Calculated properties

[RPBE on r²SCAN geometries] molybdenum hemicarbide (Mo2C) (Pbcn), beryllium impurity atoms dissolved, rich limits set by the pure elements or spontaneous vacancies, ignoring other compounds (remark: the same calculation in r2SCAN missed its lab check): activation energy for Mo-vacancy-mediated diffusion at equilibrium under Mo-rich conditions, referenced to the most stable site = 4.57 eV, equilibrium activation energy Q for diffusion via Mo vacancies in the C-rich limit, measured from its lowest-energy site = 4.29 eV